Simulation summary

We ran PET-OMAD-S (machine-learned potential) on Ga4P3As [Cm] (+3% uniaxial strain along [010], other dimensions held) and found that its total energy per atom referenced to zero strain is 7.840 meV per atom and its uniaxial stress (+ tensile, − compressive) is 3.913 GPa.
When the Ta-Ni-Al compound Ta$_{4}$NiAl$_{11}$ [C222, no. 21] ((001)-plane biaxial strain: +2%) is calculated with SevenNet-0 (machine-learned potential), the total energy per atom referenced to zero strain is 8.335 meV per atom and the average in-plane normal stress (+ tensile, − compressive) is 4.176 GPa.
We ran r2SCAN on BVO [P4/nbm, no. 125] (under uniaxial strain of +0.8% in the [100] direction) and found that its total energy per atom referenced to zero strain is 0.279 meV per atom and its uniaxial stress (+ tensile, − compressive) is 0.876 GPa.
We ran PBEsol on a two-dimensional crystal of Sb$_{2}$SeTe$_{2}$ (uniaxial strain of +0.75% parallel to the shortest primitive vector) and found that its total energy per atom referenced to zero strain is 0.286 meV per atom and its uniaxial membrane stress (negative in compression) is 0.438 N/m.